amorphous InGaZnO4 of low density (5.24 g/cm³), In atom (bonded to 5 O; to 6 O without the defect; 2.05 Å from the defect) at an O vacancy (charge +2; the missing O was bonded to 2 In and 2 Zn; nearest metals In at 2.0 Å, Zn at 2.2 Å, Zn at 2.3 Å, Ga at 3.4 Å and Ga at 3.8 Å) | HSE06 on r2SCAN geometries (remark: such values missed their lab check, which had only other elements; a learned potential made the glass; includes a lasting rearrangement of the glass) | ¹¹⁵In quadrupolar coupling constant C_Q: 332 MHz
a-InGaZnO (In:Ga:Zn = 3:1:1), In atom (bonded to 5 O; 3.54 Å from the defect) at an O vacancy (charge +2; the missing O was bonded to 2 In and 2 Zn; nearest metals In at 2.2 Å, In at 2.3 Å, Zn at 2.4 Å, Zn at 2.8 Å and Zn at 3.0 Å) | LAK on r2SCAN geometries (remark: such values missed their lab check, which had only other elements; a learned potential made the glass) | ¹¹⁵In quadrupolar coupling constant C_Q: -118 MHz
a-InGaZnO (In:Ga:Zn = 5:1:3), In atom (bonded to 6 O; 3.97 Å from the defect) at an O vacancy holding two H (charge +2; as one H on metal and a hydroxyl; the missing O was bonded to 2 In and 1 Zn; nearest metals In at 2.0 Å, In at 2.1 Å, Zn at 2.3 Å, In at 3.2 Å and Zn at 3.3 Å) | r²SCAN (remark: such values missed their lab check, which had only other elements; a learned potential made the glass) | ¹¹⁵In quadrupolar coupling constant C_Q: 118 MHz | electric field gradient asymmetry parameter: 0.88
a-InGaZnO (In:Ga:Zn = 2:1:1), In atom (bonded to 7 O; 2.99 Å from the defect) at an O vacancy holding two H (charge +2; as one H on metal and a hydroxyl; the missing O was bonded to 3 In and 1 Zn; nearest metals Zn at 1.8 Å, In at 2.1 Å, In at 2.4 Å, In at 2.4 Å and Ga at 3.8 Å) | r²SCAN (remark: such values missed their lab check, which had only other elements; a learned potential made the glass; the sign means little, as η is near 1) | ¹¹⁵In quadrupolar coupling constant C_Q: 156 MHz | electric field gradient asymmetry parameter: 0.98